{"compound": "Os", "space_group": "P63/mmc", "system": "free-standing 0.86 nm thick (0001) film, 4 atomic layers", "method": "RPBE on rescaled r²SCAN geometries", "remark": "not checked against measurements", "energy per atom relative to the bulk crystal at 0 K [eV atom⁻¹]": 0.576, "excess energy per unit nominal surface area at 0 K [J m-2]": 2.79}
{"compound": "TaAs", "space_group": "I41md, tetragonal", "system": "freestanding 0.44-nm-diameter nanowire oriented along the [100] direction, 3 atoms per unit cell, composition TaAs2", "method": "RPBE on rescaled r²SCAN geometries", "remark": "not checked against measurements; the relaxation wasn't fully converged", "excess energy with respect to bulk at 0 K with grey arsenic as the reference for surplus atoms [eV atom⁻¹]": 1.238, "0 K surface excess energy per nominal area with a grey arsenic reservoir for off-stoichiometric atoms [J m-2]": 1.23}
{"compound": "RhSi", "space_group": "P213, cubic", "system": "freestanding 0.45-nm-diameter nanowire oriented along the [111] direction, 10 atoms per unit cell, composition Rh5Si5", "method": "r2SCAN meta-GGA", "remark": "not checked against measurements; partly reconstructed from the ideal cut", "energy per atom relative to the bulk crystal at 0 K [eV atom⁻¹]": 1.400, "excess energy per unit nominal surface area at 0 K [J m-2]": 1.96}
{"compound": "MoP", "space_group": "P-6m2, hexagonal", "system": "freestanding 0.65 nm thick membrane with (11-20) surface orientation, made, 4 ML thick", "method": "r2SCAN meta-GGA", "remark": "not checked against measurements", "energy per atom relative to the bulk crystal at 0 K [eV atom⁻¹]": 0.698, "excess energy per unit nominal surface area at 0 K [J m-2]": 2.51}
{"compound": "CoAl", "space_group": "Pm-3m, cubic", "system": "freestanding 1.22 nm thick membrane with (111) surface orientation, made, 15 atomic planes, top and bottom surfaces terminated by aluminum", "method": "RPBE on rescaled PBEsol geometries", "remark": "not checked against measurements", "E − E_bulk per atom (0 K, μ of excess atoms set to that of metallic Al) [eV atom⁻¹]": 0.197, "nominal-area surface energy γ (0 K, excess atoms at the chemical potential of bulk Al metal) [J m-2]": 1.65}
{"compound": "Co", "space_group": "Fm-3m, cubic", "system": "freestanding 0.69 nm thick membrane with (100) surface orientation, made, 4 ML thick", "method": "DFT (PBEsol)", "remark": "not checked against measurements", "energy per atom relative to the bulk crystal at 0 K [eV atom⁻¹]": 0.550, "excess energy per unit nominal surface area at 0 K [J m-2]": 2.94}
{"compound": "Al3Sc", "space_group": "Pm-3m, cubic", "system": "freestanding 3.03 nm thick membrane with (110) surface orientation, made, 21 atomic planes, top and bottom surfaces terminated by aluminum", "method": "r2SCAN meta-GGA", "remark": "not checked against measurements", "E − E_bulk per atom (0 K, μ of excess atoms set to that of metallic Al) [eV atom⁻¹]": 0.095, "nominal-area surface energy γ (0 K, excess atoms at the chemical potential of bulk Al metal) [J m-2]": 1.36}
{"compound": "IrSi", "space_group": "Pnma, orthorhombic", "system": "freestanding 0.44-nm-diameter nanowire oriented along the [100] direction, 6 atoms per unit cell, composition Ir3Si3", "method": "PBEsol on rescaled r²SCAN geometries", "remark": "not checked against measurements; partly reconstructed from the ideal cut", "energy per atom relative to the bulk crystal at 0 K [eV atom⁻¹]": 2.017, "excess energy per unit nominal surface area at 0 K [J m-2]": 2.53}
{"compound": "Ta", "space_group": "Im-3m, cubic", "system": "freestanding 1.09-nm-diameter nanowire oriented along the [110] direction, 24-atom repeat unit", "method": "r2SCAN meta-GGA", "remark": "not checked against measurements; magnetic here, unlike the bulk, perhaps spuriously", "energy per atom relative to the bulk crystal at 0 K [eV atom⁻¹]": 1.194, "excess energy per unit nominal surface area at 0 K [J m-2]": 2.87}
{"compound": "Cu", "space_group": "Fm-3m, cubic", "system": "freestanding 0.57-nm-diameter nanowire oriented along the [111] direction, 14-atom repeat unit", "method": "r2SCAN meta-GGA", "remark": "not checked against measurements", "energy per atom relative to the bulk crystal at 0 K [eV atom⁻¹]": 1.013, "excess energy per unit nominal surface area at 0 K [J m-2]": 2.04}
{"compound": "Ir", "space_group": "Fm-3m, cubic", "system": "freestanding 0.44-nm-diameter nanowire oriented along the [111] direction, 7-atom repeat unit", "method": "RPBE on rescaled r²SCAN geometries", "remark": "not checked against measurements", "energy per atom relative to the bulk crystal at 0 K [eV atom⁻¹]": 2.372, "excess energy per unit nominal surface area at 0 K [J m-2]": 2.85}
{"compound": "IrAl", "space_group": "Pm-3m, cubic", "system": "freestanding 0.43 nm thick membrane with (111) surface orientation, made, 5 atomic planes, top and bottom surfaces terminated by aluminum", "method": "RPBE on rescaled r²SCAN geometries", "remark": "not checked against measurements", "E − E_bulk per atom (0 K, μ of excess atoms set to that of metallic Al) [eV atom⁻¹]": 0.561, "nominal-area surface energy γ (0 K, excess atoms at the chemical potential of bulk Al metal) [J m-2]": 1.41}
{"compound": "TiSi2", "space_group": "Fddd, orthorhombic", "system": "freestanding 0.5 nm thick membrane with (111) surface orientation, made, thickness of 8 atomic layers, both outermost layers Si, each 0.28 Å from the subsurface Si layer as cut, lattice parameters ordered a < b < c", "method": "RPBE on rescaled r²SCAN geometries", "remark": "not checked against measurements; partly reconstructed from the ideal cut", "energy per atom relative to the bulk crystal at 0 K (excess atoms referenced to diamond-structure Si) [eV atom⁻¹]": 0.547, "E_excess/A_nominal at 0 K (surplus atoms vs. diamond Si) [J m-2]": 1.52}
{"compound": "Mo", "space_group": "Im-3m, cubic", "system": "freestanding 4.01 nm thick membrane with (110) surface orientation, made, 18 ML thick", "method": "RPBE on rescaled r²SCAN geometries", "remark": "not checked against measurements", "energy per atom relative to the bulk crystal at 0 K [eV atom⁻¹]": 0.131, "excess energy per unit nominal surface area at 0 K [J m-2]": 2.65}
{"compound": "NiAl", "space_group": "Pm-3m, cubic", "system": "freestanding 1.29 nm thick membrane with (100) surface orientation, made, 9 atomic planes, top and bottom surfaces terminated by aluminum", "method": "r2SCAN meta-GGA", "remark": "not checked against measurements", "E − E_bulk per atom (0 K, μ of excess atoms set to that of metallic Al) [eV atom⁻¹]": 0.168, "nominal-area surface energy γ (0 K, excess atoms at the chemical potential of bulk Al metal) [J m-2]": 1.48}
{"compound": "RuAl", "space_group": "Pm-3m, cubic", "system": "freestanding 1.9 nm thick membrane with (110) surface orientation, made, 9 ML thick", "method": "PBEsol on rescaled r²SCAN geometries", "remark": "not checked against measurements", "energy per atom relative to the bulk crystal at 0 K [eV atom⁻¹]": 0.221, "excess energy per unit nominal surface area at 0 K [J m-2]": 2.55}
{"compound": "PtAl", "space_group": "P213, cubic", "system": "freestanding 1.46-nm-diameter nanowire oriented along the [111] direction, 98 atoms per unit cell, composition Al49Pt49", "method": "RPBE on rescaled r²SCAN geometries", "remark": "not checked against measurements", "energy per atom relative to the bulk crystal at 0 K [eV atom⁻¹]": 0.431, "excess energy per unit nominal surface area at 0 K [J m-2]": 1.70}
{"compound": "NiSi", "space_group": "Pnma, orthorhombic", "system": "freestanding 1.28-nm-diameter nanowire oriented along the [010] direction, 36 atoms per unit cell, composition Ni18Si18", "method": "r2SCAN meta-GGA", "remark": "not checked against measurements", "energy per atom relative to the bulk crystal at 0 K [eV atom⁻¹]": 0.513, "excess energy per unit nominal surface area at 0 K [J m-2]": 2.21}
{"compound": "CoSi", "space_group": "P213, cubic", "system": "freestanding 0.78-nm-diameter nanowire oriented along the [100] direction, 20 atoms per unit cell, composition Co10Si10", "method": "PBEsol on rescaled r²SCAN geometries", "remark": "not checked against measurements", "energy per atom relative to the bulk crystal at 0 K [eV atom⁻¹]": 0.873, "excess energy per unit nominal surface area at 0 K [J m-2]": 2.59}
{"compound": "RhAl", "space_group": "Pm-3m", "system": "free-standing 0.57 nm diameter [111] nanowire, 10 atoms per repeat, as Al5Rh5", "method": "RPBE on rescaled r²SCAN geometries", "remark": "not checked against measurements", "energy per atom relative to the bulk crystal at 0 K [eV atom⁻¹]": 1.228, "excess energy per unit nominal surface area at 0 K [J m-2]": 2.07}
{"compound": "Pt", "space_group": "Fm-3m, cubic", "system": "freestanding 2.94 nm thick membrane with (111) surface orientation, made, 13 ML thick", "method": "r²SCAN on rescaled PBEsol geometries", "remark": "not checked against measurements", "energy per atom relative to the bulk crystal at 0 K [eV atom⁻¹]": 0.109, "excess energy per unit nominal surface area at 0 K [J m-2]": 1.68}
{"compound": "PtSi", "space_group": "Pnma, orthorhombic", "system": "freestanding 0.57-nm-diameter nanowire oriented along the [010] direction, 6 atoms per unit cell, composition Pt3Si3", "method": "r2SCAN meta-GGA", "remark": "not checked against measurements; magnetic here, unlike the bulk, perhaps spuriously", "energy per atom relative to the bulk crystal at 0 K [eV atom⁻¹]": 1.074, "excess energy per unit nominal surface area at 0 K [J m-2]": 1.61}
{"compound": "Au", "space_group": "Fm-3m", "system": "free-standing 1.07 nm diameter [100] nanowire, 21 atoms per repeat", "method": "r2SCAN meta-GGA", "remark": "not checked against measurements", "energy per atom relative to the bulk crystal at 0 K [eV atom⁻¹]": 0.486, "excess energy per unit nominal surface area at 0 K [J m-2]": 1.18}
{"compound": "CoSi2", "space_group": "Fm-3m, cubic", "system": "freestanding 3.1 nm thick membrane with (100) surface orientation, made, 23 atomic planes, top and bottom surfaces terminated by silicon", "method": "r2SCAN meta-GGA", "remark": "not checked against measurements", "energy per atom relative to the bulk crystal at 0 K (excess atoms referenced to diamond-structure Si) [eV atom⁻¹]": 0.099, "E_excess/A_nominal at 0 K (surplus atoms vs. diamond Si) [J m-2]": 1.96}
{"compound": "Nb", "space_group": "Im-3m, cubic", "system": "freestanding 1.97-nm-diameter nanowire oriented along the [111] direction, 48-atom repeat unit", "method": "PBEsol on rescaled r²SCAN geometries", "remark": "not checked against measurements", "energy per atom relative to the bulk crystal at 0 K [eV atom⁻¹]": 0.548, "excess energy per unit nominal surface area at 0 K [J m-2]": 2.42}
{"compound": "MoSi2", "space_group": "I4/mmm", "system": "free-standing 0.78 nm thick (001) film, 6 atomic layers, both faces Si-terminated and cut 1.29 Å above the next Mo layer", "method": "r2SCAN meta-GGA", "remark": "not checked against measurements", "energy per atom relative to the bulk crystal at 0 K [eV atom⁻¹]": 0.515, "excess energy per unit nominal surface area at 0 K [J m-2]": 2.41}
{"compound": "W", "space_group": "Im-3m, cubic", "system": "freestanding 0.45 nm thick membrane with (110) surface orientation, made, 2 ML thick", "method": "PBEsol on rescaled r²SCAN geometries", "remark": "not checked against measurements", "energy per atom relative to the bulk crystal at 0 K [eV atom⁻¹]": 1.505, "excess energy per unit nominal surface area at 0 K [J m-2]": 3.42}
{"compound": "WSi2", "space_group": "I4/mmm, tetragonal", "system": "freestanding 0.63-nm-diameter nanowire oriented along the [001] direction, 18 atoms per unit cell, composition W6Si12", "method": "r2SCAN meta-GGA", "remark": "not checked against measurements", "energy per atom relative to the bulk crystal at 0 K [eV atom⁻¹]": 1.314, "excess energy per unit nominal surface area at 0 K [J m-2]": 2.46}
{"compound": "Ru", "space_group": "P63/mmc", "system": "free-standing 2.35 nm thick (10-10) film, 20 atomic layers, both faces Ru-terminated and cut 0.78 Å above the next layer", "method": "r2SCAN meta-GGA", "remark": "not checked against measurements; magnetic here, unlike the bulk, perhaps spuriously", "energy per atom relative to the bulk crystal at 0 K [eV atom⁻¹]": 0.229, "excess energy per unit nominal surface area at 0 K [J m-2]": 3.17}
{"compound": "Al", "space_group": "Fm-3m, cubic", "system": "freestanding 2.11-nm-diameter nanowire oriented along the [100] direction, 88-atom repeat unit", "method": "PBEsol on rescaled r²SCAN geometries", "remark": "not checked against measurements", "energy per atom relative to the bulk crystal at 0 K [eV atom⁻¹]": 0.226, "excess energy per unit nominal surface area at 0 K [J m-2]": 1.19}
{"compound": "TiN", "space_group": "Fm-3m, cubic", "system": "freestanding 0.21 nm thick membrane with (100) surface orientation, made, 1 monolayer", "method": "PBEsol on rescaled r²SCAN geometries", "remark": "not checked against measurements", "energy per atom relative to the bulk crystal at 0 K [eV atom⁻¹]": 1.177, "excess energy per unit nominal surface area at 0 K [J m-2]": 2.13}
{"compound": "Rh", "space_group": "Fm-3m, cubic", "system": "freestanding 0.27 nm thick membrane with (110) surface orientation, made, 2 ML thick", "method": "PBEsol on rescaled r²SCAN geometries", "remark": "not checked against measurements", "energy per atom relative to the bulk crystal at 0 K [eV atom⁻¹]": 1.490, "excess energy per unit nominal surface area at 0 K [J m-2]": 2.36}